Calculated properties

Task: estimate the DFT-PBEsol result for the band of the O-H stretch of weakly hydrogen-bonded OH bonded to Si (4 modes per cell) at the reacting site before the step O-MoOCl3* + H2O → O-MoOCl2(OH)* + HCl (earlier: MoOCl4 binds at O-H and loses Cl as HCl) on α-cristobalite SiO2(101) with 4.9 single silanols per nm² (1.6 nm² cell) (remark: such values missed their lab check in r2SCAN+rVV10).
Answer: harmonic vibrational frequency (intensity-weighted average) 3593 cm⁻¹